TiPtS2Se2 (P-3m1, no. 164) (at 1.5 GPa) was studied in rVV10 (remark: without LO-TO splitting), where its ω_max(Γ) equals 325 cm^-1. Within DFT-PBEsol, Ba2AlTaO6 (Fm-3m, no. 225) (remark: without LO-TO splitting) is found to have an ω_max(Γ) of 780 cm^-1.